DFT results

- beta-Ga2O3 in C2/m, Ca on Ga's site next to a vacancy of O, charge 0, spin 1/2, on the O site with 3 Ga at a mean 1.91 Å and the Ga site with 6 O at a mean 2.00 Å, about C1 symmetry, nucleus: Ca with 5 O at 2.14 to 2.31 Å, part of the defect, 3.21 Å from the atom with the most spin: PBEsol on HSE06 geometries (remark: this charge is never the stable one; the isotropic part lacks core polarization) isotropic ⁴³Ca hyperfine coupling a -26.0 MHz, axial ⁴³Ca hyperfine coupling b (A∥ = a + 2b) -2.51 MHz